Simulation summary

vanadium sesquioxide (C2/c, no. 15) / r2SCANh / computed direct gap Eg^dir: 1.51 eV / crystallographic density Dx: 4.97 g/cc / formation energy with respect to competing phases: -54 meV/atom [expt.: optical gap 0.66 eV (monoclinic, low-temperature insulating phase); V2O3 (R-3c): density 4.843 g/cm³ (295.2 K)]
Zn4SiN4 (Cmc21, no. 36) / r2SCAN / computed direct gap Eg^dir: 1.36 eV